First-principles data

compound  symmetry  system  functional  E_form (mid-gap Fermi level, growth conditions favoring the defect) [eV]
LaAcO2Te  Cmcm  Sr on La's site  the study of a defect (r2SCAN, against HSE06's band edges)  -0.71